First-principles data

At the r²SCAN level, the neutral aluminum self-interstitial (Al_i) in CsAlC2O6 (R-3) (relative to the pure elements, supercell of 40 atoms) shows a defect formation enthalpy ΔHf of 2.79 eV.
According to HSE, neutral scandium on the lanthanum site (ScLa) (site 1 of 2) in La3Y2ScTe6 (C2/m) (relative to the pure elements, supercell of 36 atoms) (remark: doubtful: it includes the strain energy of another functional's geometry) has a defect formation enthalpy ΔHf of 1.66 eV.
According to r²SCAN, neutral indium on the arsenic site (InAs) in In4GaNAs4 (I-4) (relative to the pure elements, supercell of 30 atoms) has a defect formation enthalpy ΔHf of 2.48 eV.
At the GGA-PBEsol level, a neutral vacancy on the molybdenum sublattice (VMo) (site 3 of 4) in NbMo15 (Pm-3m) (32-site supercell, μ_Mo at the Mo-rich limit) shows a defect formation enthalpy ΔHf of 3.39 eV.
At the r²SCAN level, neutral silicon on the molybdenum site (Si_Mo) in VW2MoSi8 (P4/mmm) (relative to the pure elements, supercell of 48 atoms) shows a defect formation enthalpy ΔHf of 5.69 eV.
According to SOGGA11, a neutral vacancy on the silicon sublattice (VSi) (site 2 of 3) in SnGe8Si3 (Pmm2) (relative to the pure elements, supercell of 24 atoms) has a defect formation enthalpy ΔHf of 2.17 eV.
According to r²SCAN, a neutral F vacancy (site 3 of 3) in Cs3YF6 (P-1) (30-atom cell, from the pure elements) has a defect formation enthalpy ΔHf of 6.52 eV.
According to GGA-PBEsol, a neutral vacancy on the gallium sublattice (VGa) in MgLaGa2Al (I-4m2) (relative to the pure elements, supercell of 25 atoms) has a defect formation enthalpy ΔHf of 0.99 eV.
At the MACE-MPA-0 (machine-learned potential) level, a neutral B interstitial in Sr5Cu2O8 (I4/mmm) (45-atom cell, from the pure elements) shows a defect formation enthalpy ΔHf of -3.99 eV.
According to BLYP, neutral hafnium on the vanadium site (Hf_V) (4-fold site) in HfV6P4 (P-6m2) (relative to the pure elements, supercell of 33 atoms) (remark: doubtful: it includes the strain energy of another functional's geometry) has a defect formation enthalpy ΔHf of 1.59 eV.
According to GGA-PBEsol, a neutral N interstitial in ScAl5N6 (P3m1) (48-atom cell, from the pure elements) has a defect formation enthalpy ΔHf of 3.32 eV.
According to r2SCAN-L, a neutral P vacancy in In6P2As3Sb (P2/m) (24-atom cell, from the pure elements) (remark: doubtful: it includes the strain energy of another functional's geometry) has a defect formation enthalpy ΔHf of 0.03 eV.
According to GGA-PBEsol, a neutral Sr vacancy in SrZn2AlSi (I4mm) (25-atom cell, from the pure elements) (remark: doubtful) has a defect formation enthalpy ΔHf of 3.28 eV.
At the DFT-LDA level, a neutral vacancy on the vanadium sublattice (v_V) (next to 8 Ru and 6 V) in V5Ru6Si (Cmmm) (relative to the pure elements, supercell of 36 atoms) (remark: doubtful: it includes the strain energy of another functional's geometry) shows a defect formation enthalpy ΔHf of 1.91 eV.
At the rev-vdW-DF2 level, neutral hafnium on the titanium site (HfTi) (site 1 of 4) in HfTi4NbN6 (P3m1) (relative to the pure elements, supercell of 48 atoms) (remark: doubtful: it includes the strain energy of another functional's geometry) shows a defect formation enthalpy ΔHf of 0.07 eV.
According to GGA-PBEsol, a neutral Te vacancy in YAsTe (P4/nmm) (48-atom cell, from the pure elements) has a defect formation enthalpy ΔHf of 1.60 eV.
At the PET-OMat-S (machine-learned potential) level, a neutral vacancy on the nickel sublattice (VNi) (next to 2 Co, 4 Ni and 6 Pt) in CoPt4Ni3 (C2/m) (relative to the pure elements, supercell of 24 atoms) shows a defect formation enthalpy ΔHf of 1.03 eV.
According to HSE, neutral copper in an interstitial position (Cu_i) in BaLaF5 (C2/c) (relative to the pure elements, supercell of 28 atoms) has a defect formation enthalpy ΔHf of 4.37 eV.
At the GGA-PBEsol level, a neutral vacancy on the magnesium sublattice (VMg) in Mg3Y (Pm-3m) (32-site supercell, μ_Y at the Y-rich limit) (remark: doubtful) shows a defect formation enthalpy ΔHf of 1.33 eV.
At the r²SCAN level, a neutral H interstitial in TlTaF6 (R-3) (32-atom cell, from the pure elements) (remark: doubtful: it includes the strain energy of another functional's geometry) shows a defect formation enthalpy ΔHf of 2.40 eV.
According to GGA-PBEsol, a neutral Te-on-Cd antisite in CdHg3Se3Te (R3m) (32-atom cell, from the pure elements) has a defect formation enthalpy ΔHf of 2.32 eV.
According to rev-vdW-DF2, a neutral vacancy on the silicon sublattice (VSi) (next to 1 Ge, 1 Si and 2 Sn) in Sn3Ge3Si (Cm) (relative to the pure elements, supercell of 42 atoms) (remark: doubtful: it includes the strain energy of another functional's geometry) has a defect formation enthalpy ΔHf of 0.95 eV.
According to PET-OMat-S (machine-learned potential), a neutral vacancy on the zirconium sublattice (VZr) in HfZr4C4 (I4/m) (relative to the pure elements, supercell of 36 atoms) has a defect formation enthalpy ΔHf of 6.56 eV.
At the PET-MAD-S 1.6 (machine-learned potential) level, neutral gallium on the rhodium site (GaRh) in YRhGa (Pnma) (relative to the pure elements, supercell of 24 atoms) shows a defect formation enthalpy ΔHf of 0.68 eV.
According to r2SCAN+D3(BJ), a neutral vacancy on the silver sublattice (VAg) in ordered Cs1.5Rb0.5AgBi (Pm) (relative to the pure elements, supercell of 32 atoms) (remark: doubtful: the cell isn't fully relaxed) has a defect formation enthalpy ΔHf of 0.77 eV.
According to PET-MAD-S 1.6 (machine-learned potential), a neutral vacancy on the ruthenium sublattice (VRu) in Hf2RuRh (Fm-3m) (relative to the pure elements, supercell of 32 atoms) has a defect formation enthalpy ΔHf of 2.49 eV.
According to GGA-PBEsol, a neutral vacancy on the lanthanum sublattice (VLa) in La2Pd3AuAs4 (P-4m2) (relative to the pure elements, supercell of 30 atoms) has a defect formation enthalpy ΔHf of 4.40 eV.
According to r2SCAN+rVV10, a neutral vacancy on the bromine sublattice (VBr) in a sheet of YHBrI (relative to the pure elements, supercell of 36 atoms) has a defect formation enthalpy ΔHf of 4.10 eV.
At the r²SCAN level, a neutral vacancy on the sulfur sublattice (VS) (site 3 of 3) in BaSbGaS4 (P21/m) (relative to the pure elements, supercell of 28 atoms) (remark: doubtful: it includes the strain energy of another functional's geometry) shows a defect formation enthalpy ΔHf of 1.61 eV.
According to HSE, a neutral N vacancy (site 1 of 3) in Sr2LaNbN4 (Pmn21) (32-atom cell, from the pure elements) has a defect formation enthalpy ΔHf of 3.25 eV.
According to HSE, neutral zinc on the copper site (ZnCu) in Ca3Cu2Zn2Sb4 (P-3m1) (relative to the pure elements, supercell of 44 atoms) (remark: doubtful: it includes the strain energy of another functional's geometry) has a defect formation enthalpy ΔHf of 0.88 eV.
According to HSE, neutral selenium on the silver site (SeAg) in Ag2SbTe2Se (Cm) (relative to the pure elements, supercell of 36 atoms) (remark: doubtful: it includes the strain energy of another functional's geometry) has a defect formation enthalpy ΔHf of 0.39 eV.